First-principles data

Q: What does MACE-MPA-0 (machine-learned potential) give for Sn4N5 [C2/m]?
A: The frequency of the lowest Γ-point optical mode (negative values denote imaginary frequencies) is 76.61 cm⁻¹.

Task: estimate the DFT-r2SCAN result for caesium uranate (Cs2UO4) [No. 139].
Answer: frequency of the lowest Γ-point optical mode (negative values denote imaginary frequencies) 67.21 cm⁻¹, ε∞ (isotropic average) 3.803, direction-averaged n(0) 1.950 and birefringence n∥ − n⊥ relative to the optic axis -0.205

Task: estimate the SevenNet-l3i5 (machine-learned potential) result for TiZnMg2 [No. 123].
Answer: frequency of the lowest Γ-point optical mode (negative values denote imaginary frequencies) 142.5 cm⁻¹

Q: What does DFT-PBEsol give for Pd3NiCu2 [No. 123]?
A: The frequency of the lowest Γ-point optical mode (negative values denote imaginary frequencies) is 109.7 cm⁻¹.

Task: estimate the DFT-PBEsol result for SrMgTi2N4 [No. 99].
Answer: frequency of the lowest Γ-point optical mode (negative values denote imaginary frequencies) -195.3 cm⁻¹

Q: What does DFT-HSE06 give for Pd5AuSn3 [No. 193]?
A: The frequency of the lowest Γ-point optical mode (negative values denote imaginary frequencies) is -32.11 cm⁻¹.

Q: What does DFT-HSE06 give for H8Mn3P2O12 [No. 14] (remark: not the ground state)?
A: The frequency of the lowest Γ-point optical mode (negative values denote imaginary frequencies) is 71.36 cm⁻¹.

Q: What does MACE-MPA-0 (machine-learned potential) give for VNb3C2N2 [No. 156]?
A: The frequency of the lowest Γ-point optical mode (negative values denote imaginary frequencies) is 86.20 cm⁻¹.

Task: estimate the MACE-MPA-0 (machine-learned potential) result for Zr4CN [No. 119].
Answer: frequency of the lowest Γ-point optical mode (negative values denote imaginary frequencies) 121.5 cm⁻¹

Q: What does DFT-PBEsol give for Ti2Ir3Ru3 [No. 164]?
A: The frequency of the lowest Γ-point optical mode (negative values denote imaginary frequencies) is 82.06 cm⁻¹.

Q: What does DFT-PBEsol give for Hg3STe2 [No. 44]?
A: The frequency of the lowest Γ-point optical mode (negative values denote imaginary frequencies) is 20.93 cm⁻¹.

Task: estimate the PET-OMat-S (machine-learned potential) result for Nb2W3Sn [No. 65].
Answer: frequency of the lowest Γ-point optical mode (negative values denote imaginary frequencies) 63.73 cm⁻¹